First-principles data

- ZrIr4Ga3 [P4/mmm]: r2SCAN ρλ figure of merit along the worst transport axis 21.3 ×10⁻¹⁶ Ω m²
- C10H6Br2O2S3 [P-1]: r2SCAN+rVV10 energy separation between the two highest valence bands 0.05 eV
- LaPdZn2Ga [Imm2]: r2SCAN D(EF) 0.54 per eV per atom
- Rb3PbGe2Cl9 [P-3m1]: r2SCAN shifted to the HSE06 gap+SOC refractive index for 589 nm light polarised normal to the c axis 2.49, refractive index along the c axis at 589 nm 2.55